formula; space group; case; theory; result
Pt₂Sn₃; No. 194; -; DFT (r2SCAN); bulk resistivity at room temperature 15.0 μΩ-cm
LiAlP₂S₆; No. 15; positive charge carriers (holes); r2SCAN + SOC; "S (300 K, doping 1e+18 cm⁻³) 651 μV/K; S (300 K, doping 1e+19 cm⁻³) 453 μV/K; S (300 K, doping 1e+20 cm⁻³) 258 μV/K; S (300 K, doping 1e+21 cm⁻³) 85 μV/K"
clinopyroxene magnesium metagermanate; No. 15; -; DFT (r2SCAN); "root-mean-square displacement of Mg along one axis at 0 K 0.050 Å; root-mean-square displacement of Ge along one axis at 0 K 0.034 Å; root-mean-square displacement of O along one axis at 0 K 0.053 Å"
BiCdS₂Cl; No. 62; -; DFT (r2SCAN); "ν of the strongest IR band 109 1/cm; intensity of the strongest infrared line 973 km/mol; IR intensity summed over all modes 2143 km/mol; wavenumber of the highest-lying longitudinal polar phonon 315 1/cm"
CaGa2As2; R-3m; -; DFT (r2SCAN); "first moment of the normalized phonon density of states 161 1/cm; Debye temperature ΘD based on the mean phonon frequency ⟨ω⟩ 309 K; width of the largest phonon bandgap 31 1/cm; ZPVE 30.0 meV per atom; constant-volume specific heat capacity at 298 K 0.358 J/g·K"
Na₃Ca₃AlP₄; No. 186; -; DFT (r2SCAN); "k²_max (thickness-shear mode) 1.8 %; largest effective e31 of a substrate-clamped film 0.35 C m⁻²; max. energy harvesting FoM 0.95 GPa"
BeSiAsP; No. 24; conduction-band electrons; r2SCAN + SOC; "peak relaxation-time-normalized power factor at 300 K 6.4 ×10¹⁰ W/(m K² s); peak relaxation-time-normalized power factor at 600 K 24 ×10¹⁰ W/(m K² s); peak relaxation-time-normalized power factor at 900 K 48 ×10¹⁰ W/(m K² s)"
Ca₂MnN₃; No. 15; at 600 K; DFT (r2SCAN); "50% thermal conductivity accumulation frequency 96 1/cm; 90% thermal conductivity accumulation frequency 412 1/cm"